Computed values

double perovskite IrLuBa2O6; HSE06; computed least direct gap: 1.20 eV
KTlS2H2 in No. 87; r²SCAN; field gradient Vzz (H): 2.05 ×10²¹ V/m²; field gradient's asymmetry (H): 0.00; quadrupole coupling size (H): 0.141 MHz; highest NQR line (H): 0.106 MHz; field gradient Vzz (S): 16.0 ×10²¹ V/m²; field gradient's asymmetry (S): 0.02
CuSm2CsS4 in No. 63; r2SCAN+rVV10; electron density of states mass: 0.80 m_e; effective density of conduction states at 300 K: 1.8e+19 per cm³; distance to the next conduction band: 0.01 eV; hole mass: 2.3 m_e; hole density of states mass: 4.3 m_e; effective density of valence states at 300 K: 2.2e+20 per cm³
Rh5NbMg4 in No. 123; r²SCAN; shear modulus: 63.5 GPa; Young's modulus: 164 GPa; Poisson ratio: 0.29; density: 7.73 g/cm³; hydrostatic bulk modulus: 133 GPa; universal anisotropy index: 0.27
GaBa4As4 in No. 137; r2SCAN+rVV10; unscreened plasma energy of free electrons: 1.77 eV; lowest plasmon: 10.29 eV; sunlight absorbed by an opaque piece: 73 %; daylight through a 10 nm film: 55 %; width of hyperbolic range: 0.00 eV; mean interband ε2 from 800 to 2500 nm: 4.0
Ag6W3O20Te4 in No. 15; r²SCAN; computed least direct gap with spin-orbit coupling: 2.71 eV
IrRh2La3 in No. 12; r²SCAN; states at Fermi level with spin-orbit coupling: 0.34 per eV per atom; cohesive energy with spin-orbit coupling: 5.54 eV/atom
Ru3CrP2 in No. 26; r²SCAN; mean Bader basin volume (Cr): 10.2 Å³; mean Bader basin volume (Ru): 14.4 Å³; mean Bader basin volume (P): 12.9 Å³
ordered NbTe1.5Se0.5 in No. 187; r2SCAN+rVV10; formation energy: -0.64 eV per atom
HgAcH2F8 in No. 2; r²SCAN; magnetic moment: 0.00 μB per atom
C12H9F3N2Si in No. 2; r2SCAN+rVV10; mean Bader basin volume (N): 12.1 Å³; mean Bader basin volume (H): 6.2 Å³; mean Bader basin volume (Si): 3.1 Å³; mean Bader basin volume (C): 11.0 Å³; mean Bader basin volume (F): 16.7 Å³
Pt2Pd4Y2B in No. 123; r²SCAN; states at Fermi level with spin-orbit coupling: 0.33 per eV per atom